First-principles data

| Formula | Theory | Remark | Metal–substrate distance [Å] |
|---|---|---|---|
| film of CuAu(101) on zirconium disilicide (111) (C49 structure) | r2SCAN+rVV10 | - | 1.56 |
| film of osmium(0001) on BaO-terminated barium stannate (001) (cubic perovskite structure) | r2SCAN+rVV10 | the interface didn't stay intact | 2.11 |
| film of iridium(111) on Hf-terminated strontium hafnate (010) (orthorhombic perovskite structure) | r2SCAN+rVV10 | - | 2.15 |
| K(110) on SiO2(101) (α-cristobalite structure) | r2SCAN+rVV10 | - | 1.19 |
| film of potassium(110) on lanthanum scandate (100) (orthorhombic perovskite structure) | r2SCAN+rVV10 | - | 2.50 |
| film of aluminum(001) on V-terminated vanadium aluminum carbide (0001) (211 MAX structure) | r2SCAN+rVV10 | - | 2.09 |
| film of tungsten(110) on silica(111) (α-cristobalite structure) | r2SCAN+rVV10 | - | 1.40 |
| Fe(110) on Nb2O5(111) (B-type pentoxide structure) | r2SCAN+rVV10 | - | 1.41 |
| film of CuAu(101) on silicon carbide (110) (zinc blende structure) | r2SCAN+rVV10 | - | 1.95 |
| film of rhenium(0001) on Zr-terminated strontium zirconate (101) (orthorhombic perovskite structure) | r2SCAN+rVV10 | - | 2.20 |
| film of titanium aluminide (101) on Sr-terminated strontium hafnate (101) (orthorhombic perovskite structure) | r2SCAN+rVV10 | - | 2.47 |
| Cu3Au(111) on ZnO(10−10) (wurtzite structure) | r2SCAN+rVV10 | - | 2.11 |
| CuZn(110) on ZnGa2O4(001) (spinel structure) | r2SCAN+rVV10 | - | 1.74 |
| Os(0001) on SiO2(110) (rutile structure) | r2SCAN+rVV10 | - | 1.99 |
| film of chromium(110) on lithium niobate (11−20) (lithium niobate structure) | r2SCAN+rVV10 | - | 1.29 |
| Co(0001) on YTaO4(−111) (M′-fergusonite structure) | r2SCAN+rVV10 | - | 1.66 |